We ran DFT (r2SCAN) on Cu2ErSi2 in I4/mmm and found that its Drude plasma energy ħΩ_p is 4.90 eV, its Fermi-surface rms average of vF is 7.82 ×10⁵ m/s, its resistivity–mean free path product (ρλ) is 17.0 ×10⁻¹⁶ Ω m², its ħω_p,min is 4.63 eV, its Drude plasma energy (maximum over directions) is 5.02 eV and its ρλ along the most favorable axis is 16.0 ×10⁻¹⁶ Ω m².

We ran DFT (r2SCAN) on BaIn3Pt2 in C2/m and found that its Drude plasma energy ħΩ_p is 3.50 eV, its Fermi-surface rms average of vF is 5.53 ×10⁵ m/s, its resistivity–mean free path product (ρλ) is 23.4 ×10⁻¹⁶ Ω m², its ħω_p,min is 2.04 eV, its Drude plasma energy (maximum over directions) is 4.88 eV and its ρλ along the most favorable axis is 12.5 ×10⁻¹⁶ Ω m².

We ran DFT (r2SCAN) on CaLa3Co8P8 in P4/mmm and found that its Drude plasma energy ħΩ_p is 3.46 eV, its Fermi-surface rms average of vF is 3.71 ×10⁵ m/s, its resistivity–mean free path product (ρλ) is 16.3 ×10⁻¹⁶ Ω m², its ħω_p,min is 2.50 eV, its Drude plasma energy (maximum over directions) is 3.85 eV and its ρλ along the most favorable axis is 13.7 ×10⁻¹⁶ Ω m².

We ran DFT (r2SCAN) on Co3Ni3Te8 in R-3m and found that its Drude plasma energy ħΩ_p is 3.01 eV, its Fermi-surface rms average of vF is 4.13 ×10⁵ m/s, its resistivity–mean free path product (ρλ) is 24.6 ×10⁻¹⁶ Ω m², its ħω_p,min is 2.90 eV, its Drude plasma energy (maximum over directions) is 3.21 eV and its ρλ along the most favorable axis is 21.7 ×10⁻¹⁶ Ω m².

We ran DFT (r2SCAN) on Nb2Si2V in P4/mbm and found that its Drude plasma energy ħΩ_p is 2.83 eV, its Fermi-surface rms average of vF is 3.42 ×10⁵ m/s, its resistivity–mean free path product (ρλ) is 22.4 ×10⁻¹⁶ Ω m², its ħω_p,min is 2.76 eV, its Drude plasma energy (maximum over directions) is 2.96 eV and its ρλ along the most favorable axis is 21.1 ×10⁻¹⁶ Ω m².

When HfMgPd in P4/nmm is calculated with DFT (r2SCAN), the Drude plasma energy ħΩ_p is 5.12 eV, the Fermi-surface rms average of vF is 5.95 ×10⁵ m/s, the resistivity–mean free path product (ρλ) is 12.2 ×10⁻¹⁶ Ω m², the ħω_p,min is 4.19 eV, the Drude plasma energy (maximum over directions) is 5.52 eV and the ρλ along the most favorable axis is 11.0 ×10⁻¹⁶ Ω m².

We ran DFT (r2SCAN) on YV6Sn4 in R-3m and found that its Drude plasma energy ħΩ_p is 2.27 eV, its Fermi-surface rms average of vF is 2.96 ×10⁵ m/s, its resistivity–mean free path product (ρλ) is 29.9 ×10⁻¹⁶ Ω m², its ħω_p,min is 1.68 eV, its Drude plasma energy (maximum over directions) is 2.52 eV and its ρλ along the most favorable axis is 25.0 ×10⁻¹⁶ Ω m².

When GaGe2LaMg in P3m1 is calculated with DFT (r2SCAN), the Drude plasma energy ħΩ_p is 0.60 eV, the Fermi-surface rms average of vF is 3.60 ×10⁵ m/s, the resistivity–mean free path product (ρλ) is 532 ×10⁻¹⁶ Ω m², the ħω_p,min is 0.38 eV, the Drude plasma energy (maximum over directions) is 0.68 eV and the ρλ along the most favorable axis is 422 ×10⁻¹⁶ Ω m².

We ran DFT (r2SCAN) on Ca7In3N2 in Cmmm and found that its Drude plasma energy ħΩ_p is 3.18 eV, its Fermi-surface rms average of vF is 4.56 ×10⁵ m/s, its resistivity–mean free path product (ρλ) is 23.3 ×10⁻¹⁶ Ω m², its ħω_p,min is 2.31 eV, its Drude plasma energy (maximum over directions) is 4.00 eV and its ρλ along the most favorable axis is 15.3 ×10⁻¹⁶ Ω m².

We ran DFT (r2SCAN) on GePRu2 in P21/c and found that its Drude plasma energy ħΩ_p is 1.57 eV, its Fermi-surface rms average of vF is 2.24 ×10⁵ m/s, its resistivity–mean free path product (ρλ) is 48.1 ×10⁻¹⁶ Ω m², its ħω_p,min is 1.44 eV, its Drude plasma energy (maximum over directions) is 1.75 eV and its ρλ along the most favorable axis is 40.3 ×10⁻¹⁶ Ω m².

When CoPdTi2 in P4/mmm is calculated with DFT (r2SCAN), the Drude plasma energy ħΩ_p is 4.05 eV, the Fermi-surface rms average of vF is 3.10 ×10⁵ m/s, the resistivity–mean free path product (ρλ) is 9.98 ×10⁻¹⁶ Ω m², the ħω_p,min is 2.44 eV, the Drude plasma energy (maximum over directions) is 4.64 eV and the ρλ along the most favorable axis is 7.71 ×10⁻¹⁶ Ω m².

When CsCl-type yttrium monoantimonide in Pm-3m is calculated with r2SCAN+rVV10, the Drude plasma energy ħΩ_p is 3.71 eV, the Fermi-surface rms average of vF is 5.48 ×10⁵ m/s and the resistivity–mean free path product (ρλ) is 21.1 ×10⁻¹⁶ Ω m².

When Fe2Ga3Mn in Cmmm is calculated with DFT (r2SCAN), the Drude plasma energy ħΩ_p is 2.86 eV, the Fermi-surface rms average of vF is 3.05 ×10⁵ m/s, the resistivity–mean free path product (ρλ) is 20.0 ×10⁻¹⁶ Ω m², the ħω_p,min is 2.57 eV, the Drude plasma energy (maximum over directions) is 3.07 eV and the ρλ along the most favorable axis is 18.2 ×10⁻¹⁶ Ω m².

We ran DFT (r2SCAN) on Sc2Mg3Ag3 in R3m and found that its Drude plasma energy ħΩ_p is 3.98 eV, its Fermi-surface rms average of vF is 4.15 ×10⁵ m/s, its resistivity–mean free path product (ρλ) is 14.4 ×10⁻¹⁶ Ω m², its ħω_p,min is 3.89 eV, its Drude plasma energy (maximum over directions) is 4.15 eV and its ρλ along the most favorable axis is 13.2 ×10⁻¹⁶ Ω m².

When MnAl6Si2 in P-62m is calculated with DFT (r2SCAN), the Drude plasma energy ħΩ_p is 3.50 eV, the Fermi-surface rms average of vF is 5.12 ×10⁵ m/s, the resistivity–mean free path product (ρλ) is 22.2 ×10⁻¹⁶ Ω m², the ħω_p,min is 1.83 eV, the Drude plasma energy (maximum over directions) is 5.48 eV and the ρλ along the most favorable axis is 9.38 ×10⁻¹⁶ Ω m².

We ran DFT (r2SCAN) on Ge4Pd3Sr2Zn in P-4m2 and found that its Drude plasma energy ħΩ_p is 4.98 eV, its Fermi-surface rms average of vF is 6.45 ×10⁵ m/s, its resistivity–mean free path product (ρλ) is 13.4 ×10⁻¹⁶ Ω m², its ħω_p,min is 3.39 eV, its Drude plasma energy (maximum over directions) is 5.60 eV and its ρλ along the most favorable axis is 10.7 ×10⁻¹⁶ Ω m².

When ZrNb2Ge2 in P4/mbm is calculated with DFT (r2SCAN), the Drude plasma energy ħΩ_p is 2.71 eV, the Fermi-surface rms average of vF is 4.37 ×10⁵ m/s, the resistivity–mean free path product (ρλ) is 30.4 ×10⁻¹⁶ Ω m², the ħω_p,min is 2.55 eV, the Drude plasma energy (maximum over directions) is 3.02 eV and the ρλ along the most favorable axis is 23.7 ×10⁻¹⁶ Ω m².

We ran DFT (r2SCAN) on Rh2Sc7Se2 in Imm2 and found that its Drude plasma energy ħΩ_p is 1.50 eV, its Fermi-surface rms average of vF is 1.62 ×10⁵ m/s, its resistivity–mean free path product (ρλ) is 40.1 ×10⁻¹⁶ Ω m², its ħω_p,min is 1.05 eV, its Drude plasma energy (maximum over directions) is 2.11 eV and its ρλ along the most favorable axis is 21.9 ×10⁻¹⁶ Ω m².

We ran DFT (r2SCAN) on Co4Ge3La2P in P4mm and found that its Drude plasma energy ħΩ_p is 3.64 eV, its Fermi-surface rms average of vF is 3.79 ×10⁵ m/s, its resistivity–mean free path product (ρλ) is 15.3 ×10⁻¹⁶ Ω m², its ħω_p,min is 3.39 eV, its Drude plasma energy (maximum over directions) is 4.10 eV and its ρλ along the most favorable axis is 13.3 ×10⁻¹⁶ Ω m².

We ran DFT (r2SCAN) on Al5Rh6Sc in Cmmm and found that its Drude plasma energy ħΩ_p is 4.11 eV, its Fermi-surface rms average of vF is 6.28 ×10⁵ m/s, its resistivity–mean free path product (ρλ) is 20.3 ×10⁻¹⁶ Ω m², its ħω_p,min is 3.67 eV, its Drude plasma energy (maximum over directions) is 4.46 eV and its ρλ along the most favorable axis is 18.3 ×10⁻¹⁶ Ω m².

When Ca2Ga6Zn in C2/m is calculated with DFT (r2SCAN), the Drude plasma energy ħΩ_p is 5.46 eV, the Fermi-surface rms average of vF is 8.45 ×10⁵ m/s, the resistivity–mean free path product (ρλ) is 15.0 ×10⁻¹⁶ Ω m², the ħω_p,min is 4.59 eV, the Drude plasma energy (maximum over directions) is 5.87 eV and the ρλ along the most favorable axis is 13.0 ×10⁻¹⁶ Ω m².

When Cu2LuSi2 in I4/mmm is calculated with DFT (r2SCAN), the Drude plasma energy ħΩ_p is 4.85 eV, the Fermi-surface rms average of vF is 8.41 ×10⁵ m/s, the resistivity–mean free path product (ρλ) is 18.3 ×10⁻¹⁶ Ω m², the ħω_p,min is 4.45 eV, the Drude plasma energy (maximum over directions) is 5.04 eV and the ρλ along the most favorable axis is 18.1 ×10⁻¹⁶ Ω m².

We ran DFT (r2SCAN) on Ir2O7Sr3 in I4/mmm and found that its Drude plasma energy ħΩ_p is 2.81 eV, its Fermi-surface rms average of vF is 3.35 ×10⁵ m/s, its resistivity–mean free path product (ρλ) is 21.9 ×10⁻¹⁶ Ω m², its ħω_p,min is 0.20 eV, its Drude plasma energy (maximum over directions) is 3.44 eV and its ρλ along the most favorable axis is 14.6 ×10⁻¹⁶ Ω m².

We ran DFT (r2SCAN) on CaScAg6 in C2/m and found that its Drude plasma energy ħΩ_p is 4.57 eV, its Fermi-surface rms average of vF is 5.69 ×10⁵ m/s, its resistivity–mean free path product (ρλ) is 14.6 ×10⁻¹⁶ Ω m², its ħω_p,min is 4.01 eV, its Drude plasma energy (maximum over directions) is 4.99 eV and its ρλ along the most favorable axis is 12.4 ×10⁻¹⁶ Ω m².